Calculated properties

Formula & Space group & System & Method & Remark & Result & measured \\
\hline
tetragonal KLiHI & P4mm & (100) in-plane biaxial strain of -1.5% & HSE06@PBE & - & calculated energy gap 4.73 eV & - \\
KNbO3 & P4mm & -2.25% uniaxial strain along [110] & WC & - & energy relative to the unstrained structure 5.404 meV atom⁻¹; uniaxial stress σ (positive in tension) -5.976 GPa & - \\
pre-perovskite lead titanate & - & uniaxially strained by -1% along [001] & GGA-PBE & - & mean ε$_{trans}$ 0.480 % & - \\
ilmenite-type SnMnO$_{3}$ & R$\bar{3}$ & under an applied pressure of 7.5 GPa & PBE0 & - & highest spin magnetic moment among all atomic sites 4.544 μB & - \\
KYTi2O6 & Amm2 & - & LDA & doubtful: it includes the strain energy of another functional's geometry & ΔH$_{f}$ -3.37 eV/atom & - \\
rhombohedral TiCu & R$\bar{3}$m & - & GGA-PBE & - & DOS within ~0.2 eV of E$_{F}$ 1.229 states/eV per atom & - \\
monoclinic Pt$_{3}$PdGeSi$_{3}$ & Pm & - & optB88-vdW & - & DOS within ~0.2 eV of E$_{F}$ 0.266 states/eV per atom & - \\
cubic K$_{2}$TaNbO$_{6}$ & Fm$\bar{3}$m & - & HSE06@PBE & - & calculated energy gap 3.62 eV & KTa0.5Nb0.5O3 (alloy): band gap = 3.6 eV \\
CuPt-type Ga$_{2}$AsSb & - & under an applied pressure of 6 GPa & GGA-PBEsol & - & DOS within ~0.2 eV of E$_{F}$ 0.017 states/eV per atom & - \\
monoclinic GeSi$_{2}$ & Cm & uniaxially strained by -1% along [010] & Tersoff (force field) & - & energy relative to the unstrained structure 0.941 meV atom⁻¹; uniaxial stress σ (positive in tension) -1.429 GPa & - \\
monoclinic Ge$_{2}$BiSbTe$_{5}$ & Cm & (001) in-plane biaxial strain of +1.6% & PET-MAD-S 1.6 (machine-learned potential) & - & energy relative to the unstrained structure 3.645 meV atom⁻¹; direction-averaged in-plane stress σ$_{ip}$ (positive for tension) 1.099 GPa & - \\
orthorhombic NbTiSi$_{4}$ & Amm2 & - & GGA-PBEsol & - & ΔH$_{f}$ -0.58 eV/atom & - \\
tetragonal RuCu$_{2}$Al$_{6}$ & I4/mmm & under an applied pressure of 1.5 GPa & vdW-DF-cx & - & DOS within ~0.2 eV of E$_{F}$ 0.430 states/eV per atom & - \\
RuNbO4 & Cmmm & at 5 GPa & GGA-PBE & - & volume per atom 11.2 Å³/atom & - \\
TiBiSc2O6 & No. 146 & - & GGA-PBEsol & - & magnetic moment 0.10 Bohr magnetons per atom & - \\
triclinic NaBH$_{8}$O$_{7}$ & P$\bar{1}$ & (001) in-plane biaxial strain of +2% & vdW-DF-C09 & - & calculated energy gap 3.85 eV & - \\